Simulation summary

According to RPBE, isolated Zr(ads) at step B (triangular microfacet) of Hf(0001) (remark: the same calculation in r2SCAN+rVV10 missed its lab check on barriers; the program warned about an electronic state) has an interlayer hopping barrier Ea, upper step edge → lower terrace of 1.355 eV and an activation energy for step descent via the exchange mechanism, starting at the upper edge of 0.104 eV.
At the r²SCAN on r²SCAN+rVV10 geometries level, an O atom (bonded to Si of the surface) of reacted O2 (split into O (on N) and O (on Si)) on amorphous Si₂N₂O terminated with 1.7 NH₂, 3.4 OH and 3.4 NH per nm² (at a coverage of 0.85/nm²) (remark: one small patch, and a learned potential made the glass; the surface is metastable, as it has a lower form; other products may be lower) shows a ground-state QTAIM charge of O of -1.01 e.
At the r²SCAN level, an isolated [2-1-10] wire in vacuum, 0.76 nm in diameter, of Pd₂Al₃ in P-3m1, #164 (12-atom Al₇Pd₅ repeat unit) (remark: partly reconstructed from the ideal cut) shows an average bond length change upon relaxation from the ideal cut of -1.4 % and a largest center-to-center distance between atoms across the nanowire of 7.2 Å.
According to G0W0@ωB97X-D3(BJ)//ωB97X-D3(BJ), gaseous SnH2(py) (name: dihydrido(pyridine)tin) (remark: not checked against measurements) has a binding energy of the occupied level numbered 14 from the HOMO, degenerate sets counted once of 21.5 eV, a binding energy of the occupied level numbered 15 from the HOMO, degenerate sets counted once of 25.1 eV, a binding energy of the occupied level numbered 16 from the HOMO, degenerate sets counted once of 26.1 eV and a binding energy of the occupied level numbered 17 from the HOMO, degenerate sets counted once of 30.1 eV.
According to HSE, a pair made of a Be substitutional and a C vacancy (Be_C–v_C) in cubic diamond (C) (charge -2, spin 1, about C3v symmetry, nucleus: C with 4 C at 1.54 Å, 2.46 Å from the atom with the most spin, mean of 6 alike) has a principal ¹³C hyperfine coupling constant of smallest magnitude of 10.5 MHz, a middle principal component of the carbon-13 HFC tensor (ordered by magnitude) of 10.6 MHz, a largest-magnitude principal value of the ¹³C hyperfine tensor of 15.9 MHz and a core contribution to A_iso(¹³C) of -1.65 MHz.
According to one-shot HSE06 on r²SCAN+rVV10 orbitals and geometries, a (100)-oriented freestanding β-Ga₂O₃ (C2/m) film 6 cation layers thick (indexed on a 12.2 × 3.0 × 5.8 Å cell, 2×1 supercell, clean, 1 Al substituting for Ga per 35 Å² cell in the second cation layer) (remark: not checked against measurements) has a solution energy (taking up corundum and giving off β-Ga2O3) of 0.099 eV per Al.
At the rev-vdW-DF2 level, the band of the symmetric Mo-C stretch of C bonded to Mo and O (mixed with the skeletal bend at C bonded to Mo and O; one mode per cell) at the reacting site after the step Mo(CO)6 → Mo(CO)5* + CO* on clean (111) surface of copper (simulation cell of 0.9 nm²) (remark: not checked against measurements; the product may have lower forms) shows an IR intensity per cell from the dynamic dipole normal to the surface of 2.0 km/mol.
According to binary-encounter-Bethe (BEB) theory on G0W0 levels//ωB97X-D3(BJ), gaseous SnCl3(OMe) (name: trichloro(methoxo)tin) (remark: this method missed its lab check) has a maximum total ionisation cross section by electron impact of 17.7 Å².
According to r²SCAN+rVV10, AlN(10-10) with one F on each top Al and one H on each top N, after 4.3 N per nm² are each replaced by 3 F (cell area 0.93 nm²) (remark: a rebuilt layer, which a real surface needn't reach) has an E_HOMO of the slab's top half (vs. vacuum level) of -8.13 eV and a LUMO level of the upper half of the slab relative to vacuum of -3.67 eV.
According to HSE06-D3(BJ)//r²SCAN+rVV10, the reaction Hf(C2H5)4* → Hf(C2H5)4(g) at the added Hf atom (originally bonded to 6 F) on (100) HfF₄ with one additional HfF₄ unit (cell area 1.52 nm²) (remark: not checked against measurements) has an etch product desorption energy of 1.36 eV.
According to r²SCAN+rVV10, AlN in the flat-layer P6_3/mmc-type hexagonal structure (planarity imposed), with Mg on 16.7% and Si on 16.7% of cation sites (-2% biaxial strain relative to the wurtzite phase's (0001) plane, one Al₃₂Mg₈Si₈N₄₈ SQS cell) (remark: not checked against measurements) has a unit-cell edge length a of 3.054 Å and a c-axis lattice parameter of 4.694 Å.
At the GGA-PBEsol level, the band of the symmetric C-H stretch of CH3 bonded to N (the higher in wavenumber of 2 such; 2 modes per cell) at the reacting site after the step Hf(NEtMe)4 → Hf(NEtMe)3* + NEtMe* on clean germanium (100) surface with p(2×2) dimer buckling (simulation cell of 1.3 nm²) (remark: another conformer than in r2SCAN+rVV10; the product may have lower forms) shows a mean internuclear distance r of the bonds taking part in the stretch of 1.108 Å.
According to HSE06 on r²SCAN geometries, an In atom (with a share of the trapped electrons; neighbours O at 2.12, 2.12, 2.16 and 2.50 Å; nearest metal Zn at 2.69 Å; 1.7 Å from the defect) at an O vacancy with one H 2.5 Å away (charge -1; as H on metal; the missing O was bonded to 2 In and 2 Zn; the metals nearest to the vacant site are In at 1.7 Å, Zn at 1.8 Å, In at 2.1 Å, Zn at 2.3 Å and Ga at 3.4 Å) in low-density a-InGaZnO₄ (ρ = 5.24 g/cm³) (remark: such values missed their lab check, which had only other elements; a learned potential made the glass; it may ionize in a larger cell; metals trap two of the electrons, and in HSE06 such forms are almost never as stable as charge +1) has a ¹¹⁵In C_Q of -334 MHz and a ηQ of 0.53.
According to GGA-PBEsol, disorder due to antisite defects in CoSi₂ in Fm-3m, #225 (LRO parameter η = 0.50 (η = 1 perfectly ordered, η = 0 random), spins initialized parallel) (remark: the lattice partly rebuilt itself on relaxing; a cell changed shape, which a film might not allow; not fully relaxed) has a crystallographic density Dx of 4.86 g/cm^3 and a volume change relative to the perfect crystal with the same number of lattice sites (uncertainty at least 0.5 percentage points) of 4.8 %.
According to r²SCAN with half a core hole, an O atom (neighbours Ga at 1.85 Å (which has 3 O), Zn at 1.95 Å (4 O), In at 2.06 Å (6 O); 3.23 Å from the defect) at an O vacancy (charge 0; the missing O was bonded to 3 Ga; nearest metals Ga at 1.4 Å, Ga at 1.6 Å, Ga at 2.1 Å, Ga at 2.8 Å and Ga at 3.4 Å) in amorphous 1:4:1 indium-gallium-zinc oxide (broadened by 1 eV, energy scale aligned to the experimental peak of ZnO) (remark: not checked against measurements; a learned potential made the glass) has an absolute height of the 1st of 4 peaks in the oxygen K-edge absorption spectrum of 1.10 Mb, an O K-edge absorption cross section at the 2nd of 4 peaks of 0.74 Mb, an O K-edge XANES intensity at the top of peak 3 of 4 (as a cross section) of 0.73 Mb and a maximum cross-section of the 4th of 4 peaks in the O K-edge absorption spectrum of 0.66 Mb.
At the transition-state theory on RPBE with PBEsol's prefactor level, one Cu adatom at the A step of Pd(111), the step with a square microfacet (remark: the same calculation in r2SCAN+rVV10 missed its lab check on barriers; the slab's magnetism may be an artefact) shows a Γ_edge per path for hops along the step foot at 25 °C of 740000 s⁻¹, a Γ_edge per path for hops along the step foot at 100 °C of 1.7e+07 s⁻¹, a Γ_edge per path for hops along the step foot at 250 °C of 6.1e+08 s⁻¹ and a Γ_edge per path for hops along the step foot at 400 °C of 4.5e+09 s⁻¹.
At the r²SCAN level, an O atom (bonded to 1 In and 2 Ga; 2.94 Å from the defect) at an O vacancy with one H 2.2 Å away (charge -1; as H on metal; the missing O was bonded to 3 Ga; the metals nearest to the vacant site are Ga at 1.5 Å, Ga at 1.6 Å, Ga at 2.2 Å, In at 3.2 Å and Ga at 3.4 Å) in a-InGaO (In:Ga = 1:5) (remark: not checked against measurements; a learned potential made the glass; metals trap two of the electrons, and in HSE06 such forms are almost never as stable as charge +1; without the cell's charged background, about 0.2 eV higher per unit of positive charge; with the core hole its sign may differ) shows an initial-state O 1s binding energy relative to the average for oxygen in the defect-free film of -0.54 eV and an initial-state ΔBE(O 1s) vs. the same atom without the defect of 0.05 eV.
According to LAK on r²SCAN geometries, an O atom (neighbours Zn at 1.91 Å (which has 5 O), Zn at 1.96 Å (4 O), In at 2.12 Å (5 O); 2.52 Å from the defect) at interstitial H (charge -1; as H on metal; nearest metals Zn at 1.8 Å, In at 1.9 Å, Zn at 2.3 Å, Zn at 2.9 Å and In at 3.5 Å) in amorphous In-Zn oxide (In:Zn = 2:1) (remark: such values missed their lab check; a learned potential made the glass; usually not the lowest form at this charge) has a ¹⁷O NMR quadrupolar coupling parameter C_Q of 2.39 MHz and a ηQ of 0.53.
At the PBE0-D3(BJ) on r²SCAN+rVV10 geometries level, the reaction Zn-O + HF → Zn-F + H-O of one molecule with one Zn-O bond in amorphous Zn2SiO4 (at one 2.09 Å bond picked as typical, with the attacked Zn bonded to 4 O, and the leaving O to 1 Si and 3 Zn at angles of 89°, 104° and 121° to the bond) (remark: a learned potential made the glass) shows a calculated Γ-point band gap of the cell before the molecule is introduced of 4.84 eV.
According to DFT-LDA, Al- and V-codoped o-ZrO₂ (Pca2₁), Al at 3.12% and V at 3.12% of the cation sublattice (zero stress, single Zr₃₀AlVO₆₄ SQS, homogeneous polarization switching via Pbcm, O ions crossing the cation planes) (remark: not checked against measurements) has a polarization reversal barrier of 119.1 meV per formula unit, an energy offset of the reversed-polarization state from the starting state, without dopant migration of -1.9 meV per formula unit and a spontaneous polarization Ps (half the switched charge along c) of 73.0 μC cm⁻².
According to HSE06 on r²SCAN+rVV10 geometries, wurtzite AlN with Mg on 16.7% of the cation sites and Ti on 16.7% of the cation sites ((0001) film at 0% biaxial strain, one quasi-random Al32Mg8Ti8N48 cell, uniform polarization reversal through the layered hexagonal structure) (remark: not checked against measurements) has a polarization reversal barrier of 253.6 meV per formula unit.
At the r²SCAN level, B in an interstitial position (Bᵢ) in Ti₂CN in I4₁/amd, #141 (ground-state interstitial site, B with 1 N + 2 C + 1 Ti nearest neighbours) shows a shortest B-N interatomic distance of 1.53 Å, a shortest B-C interatomic distance of 1.61 Å, a shortest B-Ti interatomic distance of 1.96 Å and a B offset from the nearest ideal Ti position of 1.45 Å.
At the HSE06 on r²SCAN geometries level, an O atom (bonded to 4 In; 2.83 Å from the defect) at an O vacancy (charge +2; the missing O was bonded to 2 In, 1 Ga and 1 Zn; nearest metals In at 2.3 Å, In at 2.6 Å, Zn at 2.7 Å, Ga at 2.7 Å and In at 3.4 Å) in amorphous 2:3:1 indium-gallium-zinc oxide (remark: such values missed their lab check; a learned potential made the glass) shows a ¹⁷O NMR quadrupolar coupling parameter C_Q of -1.97 MHz.
According to DD-r²SCAN, a pair made of Ga at the Hf position and a missing O atom (Ga_Hf–v_O) in ordered Hf₀.₅Zr₀.₅O₂ in Pc, #7 (O position, neighbour shell 2 Hf + 1 Zr averaging 2.11 Å, spin moment 1 μB at q = 0, 0 μB at q = -1) (remark: one charge is never the lowest (negative U)) has an ε(0/-) − Ev of 3.79 eV and an Ec − ε(0/-) of 2.54 eV.
According to HSE, V_O + N near the interface of a-SiO₂ on a-InGaZnO₄ (0.3 Å from interface 1 on the amorphous SiO₂ side) (remark: one site in one model; a nearby site is lower; a lower state of another sort isn't counted; the passivant doesn't stay bonded at the defect; includes a wider rearrangement of the stack; an unsure charge correction; its depth differs with its charge; not checked against measurements) has a reaction energy of passivation with N₂ as the atomic reservoir, EF at midgap of amorphous InGaZnO₄ (negative if exothermic) of -0.01 eV and a passivation reaction energy with NH₃ as source and 3/2 H₂ as by-product, EF at mid-gap of amorphous InGaZnO₄ (negative if exothermic) of 1.10 eV.
At the rev-vdW-DF2//r²SCAN+rVV10 level, the reaction Sn* + 4 F* + CH3SH(g) → Sn vacancy + SnF3(SCH3)(g) + HF(g) at a top Sn atom (originally bonded to 5 O and 1 F) on fluorinated rutile SnO2(110), with 9.3 F per nm² (1.29 nm² cell) (remark: r2SCAN+rVV10 missed its lab check on which materials etch; sensitive to the slab's thickness) shows a ΔE_rxn per atom removed (overall reaction) of 4.29 eV.
According to r²SCAN molecular dynamics, the recoil ejection of O from the surface of initially clean Ru(10-10) with 13.1 O atoms added per nm² (O recoil perpendicular to and away from the surface, outermost site, 2 O–Ru surface bonds, cell area 0.92 nm², 0 K) (remark: this method missed its lab check on differences between elements' cohesive energies) has a minimum recoil kinetic energy needed to escape the surface of 4.92 eV and a recoil threshold in units of the frozen-atom removal energy of 1.03.
According to r²SCAN+rVV10, wurtzite GaN with 33.3% Lu on the cation sublattice (Ga₃₂Lu₁₆N₄₈ SQS (one configuration), (0001) film strained biaxially by 0%, homogeneous +P to -P or reverse switching through the layered hexagonal structure) has a cell volume per cation at the saddle point of 24.47 Å^3, a c/a ratio at the transition state of 1.493 and a calculated bandgap energy (at the transition state) of 1.91 eV.
According to r²SCAN, the recoil ejection of H from the surface of dimerized Si₀.₅Ge₀.₅(100) (2×1) with one H adsorbed on every dimer atom (highest-lying H (1 H-Ge bond to the surface) kicked 25° from the outward normal at a random open azimuth, 1.22 nm² in-plane cell, 0 K) (remark: Bader's method divides the host's own bonds unreliably) has an avg. Bader charge (bonded Ge neighbors, pre-kick) of 0.20 e.
At the HSE level, Ag on Zn's site next to a vacancy of Zn in wurtzite ZnO in P63mc (in its lowest form at each charge) (remark: not checked against measurements) shows an ε(0/-) − Ev of 0.72 eV, a pressure coefficient of the (0/-1) transition level relative to the valence band maximum of -10 meV/GPa and a pressure coefficient of the energy separation from the (0/-1) level up to the CBM of 27 meV/GPa.
At the HSE06 ΔSCF on r²SCAN geometries level, a pair made of F at the O position and a missing Sc atom (F_O–v_Sc) in cubic Sc₂O₃ (charge -2, on the Sc site with 6 O at 2.12 Å, atom: Sc with 5 O at 1.97 to 2.18 Å and 1 F at 2.24 Å, 2.2 Å from the defect) (remark: such values missed their lab check, which had only other elements) shows a Sc 2p core-level shift relative to the same site in the perfect crystal of -0.46 eV and a ΔEB(Sc 2p) relative to the perfect-crystal Sc site average of -0.49 eV.
According to rev-vdW-DF2, TiBr* dissociation to Ti* + Br* on Al-terminated Al₃Ti(110) at a preadsorbed Al(CH₃) density of 5.7 nm⁻² (A = 1.4 nm²) (remark: this method missed its lab check on clean surfaces' barriers; the layer rearranges into a lower form than its reference; the layer has a lower arrangement that the search missed; the barrier may be too high, as the path starts above the reactants' lowest state; the saddle has no imaginary mode on a rigid slab; counts from the reactant's rearranged layer; the top may be too high, as its layer is in a higher form than the reactant's; the search may have missed a lower arrangement of the layer) has an activation energy from the adsorbed reactant of 1.42 eV.